Computed values

Al3B2P4As (Cm), (010) surface, 3.6 Å film by r2SCAN+D3(BJ) → electron affinity 3.84 eV
LaY2Fe4Ni5 (C2, #5) by GGA-PBEsol (remark: doubtful: the average over energy may be far from the value at the Fermi level itself, and can even change the other way) → density of states within about 0.4 eV of the Fermi level 1.018 states/eV per atom
Ni2CuAl3 (P4/mmm) by HSE03 → density of states within about 0.2 eV of the Fermi level 0.249 states/eV per atom
(10-11)-oriented Nb6Ru7 surface (R-3m, #166), 13.1 Å film by HSE (remark: doubtful: it includes the strain energy of another functional's geometry) → surface energy 2.45 J/m2